formula, case, method, remark, "core-level W 4f7/2 binding energy (from the Fermi level, calibrated to one measured line) [eV]", core-level W 4f7/2 binding-energy shift (relative to the substrate's own line) [eV], initial-state part of the W 4f7/2 shift (relative to the substrate's own line) [eV], final-state (screening) part of the W 4f7/2 shift (relative to the substrate's own line) [eV]
bare W(110), "surface W atom (bonded to 10 W, and to 3 C of the adsorbate; level with the adsorbate-free surface's top heavy atom) beside intact adsorbed ZrCp(NMe2)3, coverage 0.88 per nm²", r²SCAN ΔSCF on r²SCAN+rVV10 geometries, "its lab check passed, but had no case like this; partly dissociated, with a bond stretched by over 18%", 31.07, -0.32, -0.28, -0.04